Calculated properties

## rock-salt magnesium monoxide, complex of Al at the Mg position and the H interstitial (Al_Mg–H_i), charge +1, spin 1/2, about Cs symmetry, nucleus: O with 1 H at 1.91 Å and 6 Mg at 2.06 to 2.18 Å, 1.91 Å from the atom with the most spin, mean of 2 alike
DFT-HSE06 results
remark: this charge is never the stable one
isotropic hyperfine parameter a for ¹⁷O: -89.5 MHz
¹⁷O dipolar hyperfine coupling T (A∥ = a_iso + 2T): -21.3 MHz
¹⁷O nuclear quadrupole coupling e²Qq/h: -0.64 MHz
electric field gradient asymmetry parameter: 0.11
Voronoi spin population of the atom: 0.126 electrons
s-projected spin magnetization within the atom's PAW sphere: 0.011 electrons

## beta-carborundum, Ag at the Si position (AgSi), net spin 2 μB at charge -1 and 1 μB at charge -2
HISS results
remark: the spin is unsure; such values missed their lab check
luminescence band width at 0 K for capture of a hole by the defect with charge -2: 0.34 eV

## Co interstitial in a-ZrSiO4, charge +3, Fermi level at mid-gap, mean over cells' lowest sites
DD-PBE0 on r2SCAN geometries results
remark: not checked against measurements; a learned potential made the glass
E_sol (ref. free Co atom): -2.53 eV

## rutile GeO2 (P42/mnm), Ga on Ge's site next to Si on Ge's site, charge 0, spin 1/2, about Cs symmetry, nucleus: Ga with 6 O at 1.89 to 2.08 Å, part of the defect, 2.08 Å from the atom with the most spin
PBEsol on HSE06 geometries results
remark: the isotropic part lacks core polarization
⁶⁹Ga isotropic hyperfine coupling: -29.6 MHz
axial hyperfine coupling constant b of ⁶⁹Ga (with A∥ = a + 2b): -0.40 MHz